Computed values

Compound  Method  Remark  d_min(adatom–Cl) at the lowest-energy adsorption site [Å]  Adatom z coordinate at its ground-state site, with the clean surface's topmost atom at z = 0 [Å]  Atoms-in-molecules (AIM) charge at the lowest-energy site [e]  Absolute value of the Hirshfeld-projected spin moment on the adatom, most stable site [μB]
single Co adatom on Cl-covered Cu(100) (θ_Cl = 0.25 ML)  r²SCAN+rVV10  the added element's arrangement is assumed  2.20  0.09  0.63  1.98